First-principles data

When hafnium zirconium titanium nitride (HfZrTi2N4) in Pmmm, No. 47 is calculated with DFT-PBEsol, the lowest optical phonon at the zone centre (negative if imaginary) is 116.1 cm⁻¹, the electron-phonon coupling constant λ is 0.828 and the electrons' mean free path at 300 K is 3.690 nm. We ran DFT-PBEsol on NbN in I41md (+2.4% biaxial strain in the (001) plane, other dimensions held) and found that its lowest optical phonon at the zone centre (negative if imaginary) is 209.8 cm⁻¹. When the Hf-Pd-Zn compound HfPd6Zn in P4/mmm, No. 123 (+1.5% biaxial strain in the (001) plane) is calculated with DFT (r2SCAN), the lowest optical phonon at the zone centre (negative if imaginary) is 100.2 cm⁻¹. When L12 Pt3Ag in Pm-3m (-1% uniaxial strain along [110]) is calculated with PET-OMat-S (machine-learned potential), the lowest optical phonon at the zone centre (negative if imaginary) is 109.3 cm⁻¹. We ran DFT (r2SCAN) on Cu2Ge3S2Se3 in R3m, No. 160 (at 0.5 GPa) and found that its lowest optical phonon at the zone centre (negative if imaginary) is -68.29 cm⁻¹. We ran hybrid DFT (HSE06) on the Nb-Ru-Al compound NbRuAl2 in P4/mmm, No. 123 and found that its lowest optical phonon at the zone centre (negative if imaginary) is 141.9 cm⁻¹. In the lab, CuInS2 (chalcopyrite, I-42d) shows a thermal conductivity of 0.037 W/(cm K). We ran DFT (r2SCAN) on CuInS2 in Pmn21 and found that its lowest optical phonon at the zone centre (negative if imaginary) is 53.34 cm⁻¹, its mean lattice thermal conductivity at 300 K is 3.536 W/(m K) and its mean lattice thermal conductivity at 300 K with a single isotope of each element is 3.544 W/(m K). We ran DFT-PBEsol on KMg4SbBi2 in P4/mmm, No. 123 and found that its lowest optical phonon at the zone centre (negative if imaginary) is 41.63 cm⁻¹. When the Zr-In-Zn compound ZrInZn2 in I-4m2, No. 119 is calculated with hybrid DFT (HSE06), the lowest optical phonon at the zone centre (negative if imaginary) is 52.84 cm⁻¹. We ran DFT-PBEsol on L12 TiAl3 (+1% uniaxial strain along [110], other dimensions held) and found that its lowest optical phonon at the zone centre (negative if imaginary) is 256.1 cm⁻¹. We ran DFT (r2SCAN) on Cd4ZnTe5 in R3m and found that its lowest optical phonon at the zone centre (negative if imaginary) is 21.71 cm⁻¹, its mean lattice thermal conductivity at 300 K is 4.023 W/(m K), its lattice thermal conductivity across the c axis at 300 K is 4.068 W/(m K) and its mean lattice thermal conductivity at 300 K with a single isotope of each element is 4.084 W/(m K). We ran MACE-MPA-0 (machine-learned potential) on CsMg4PAs2 in P4/mmm, No. 123 (+2% biaxial strain in the (100) plane) and found that its lowest optical phonon at the zone centre (negative if imaginary) is 18.57 cm⁻¹. When rubidium sodium lanthanum iodide (RbNa2LaI6) in R3, No. 146 is calculated with DFT-PBEsol, the lowest optical phonon at the zone centre (negative if imaginary) is 25.56 cm⁻¹, the mean electronic relative permittivity is 3.530, the long-wavelength refractive index (mean over directions) is 1.879 and the birefringence (extraordinary less ordinary index) is 0.006. We ran DFT (r2SCAN) on Si2Ge3C in Imm2, No. 44 (+1% biaxial strain in the (001) plane, other dimensions held) and found that its lowest optical phonon at the zone centre (negative if imaginary) is 109.0 cm⁻¹. When the V-Ru-Ag-Au compound VRuAgAu in Pmmm, No. 47 is calculated with DFT (r2SCAN) (remark: doubtful), the lowest optical phonon at the zone centre (negative if imaginary) is 92.11 cm⁻¹. We ran rVV10 on zirconium titanium telluride (Zr2TiTe6) in C2/m, No. 12 and found that its lowest optical phonon at the zone centre (negative if imaginary) is 48.34 cm⁻¹. When SiS in Cmc21, No. 36 is calculated with DFT (LDA), the lowest optical phonon at the zone centre (negative if imaginary) is 73.60 cm⁻¹. We ran r²SCAN+D3(BJ) on HfZrS3Se in Pm (-2% uniaxial strain along [001]) and found that its lowest optical phonon at the zone centre (negative if imaginary) is 67.26 cm⁻¹. We ran PET-OMAD-S+D3(BJ) (machine-learned potential) on Na2InAlSe4 in I-4 (on the lattice of Ag2InAlSe4) and found that its lowest optical phonon at the zone centre (negative if imaginary) is -42.02 cm⁻¹. When RhAg4 in I4/m (-1.2% uniaxial strain along [001]) is calculated with PET-OMat-S (machine-learned potential), the lowest optical phonon at the zone centre (negative if imaginary) is 101.9 cm⁻¹. When ScInSe2 in P63/mmc (+2% biaxial strain in the (0001) plane) is calculated with PET-OMat-S (machine-learned potential), the lowest optical phonon at the zone centre (negative if imaginary) is 35.14 cm⁻¹. When barium strontium oxide (Ba2SrO3) in Cmcm, No. 63 (at 4.5 GPa) is calculated with DFT (r2SCAN), the lowest optical phonon at the zone centre (negative if imaginary) is 95.25 cm⁻¹, the mean electronic relative permittivity is 4.117 and the long-wavelength refractive index (mean over directions) is 2.029. We ran BEEF-vdW on Mo3Ir in Pm-3n and found that its lowest optical phonon at the zone centre (negative if imaginary) is 86.24 cm⁻¹. When rubidium radium fluoride (RbRaF6) in Pm-3, No. 200 is calculated with PET-MAD-S 1.6 (machine-learned potential), the lowest optical phonon at the zone centre (negative if imaginary) is 99.94 cm⁻¹. We ran DFT-PBEsol on the Ti-Zn compound TiZn2 in P-62m, No. 189 and found that its lowest optical phonon at the zone centre (negative if imaginary) is 107.4 cm⁻¹. We ran DFT-PBEsol on MoRh6Al in P4/mmm and found that its lowest optical phonon at the zone centre (negative if imaginary) is 117.7 cm⁻¹, its resistivity from phonons at 300 K (in the basal plane) is 12.73 μΩ cm, its resistivity from phonons at 300 K (along c) is 14.26 μΩ cm, its electron-phonon coupling constant λ is 0.321 and its electrons' mean free path at 300 K is 7.483 nm. We ran MACE-MPA-0 (machine-learned potential) on Ba2AuAlO4 in P4/mmm and found that its lowest optical phonon at the zone centre (negative if imaginary) is -75.05 cm⁻¹. We ran hybrid DFT (HSE06) on the Pd-Cu-Sn compound PdCu4Sn in F-43m, No. 216 and found that its lowest optical phonon at the zone centre (negative if imaginary) is 50.72 cm⁻¹. When magnesium tantalum nitride (MgTaN2) in I41/amd, No. 141 is calculated with DFT-PBEsol, the lowest optical phonon at the zone centre (negative if imaginary) is 119.0 cm⁻¹. When SrScAgS3 in Cmcm is calculated with MACE-MPA-0+D3(BJ) (machine-learned potential), the lowest optical phonon at the zone centre (negative if imaginary) is 49.62 cm⁻¹. We ran DFT-PBEsol on PdNiF6 in R-3 (+0.75% shear strain between [0001] and [11-20]) and found that its lowest optical phonon at the zone centre (negative if imaginary) is 151.4 cm⁻¹. When indium aluminum arsenide (In4AlAs5) in I-4m2, No. 119 is calculated with DFT-PBEsol, the lowest optical phonon at the zone centre (negative if imaginary) is 43.15 cm⁻¹.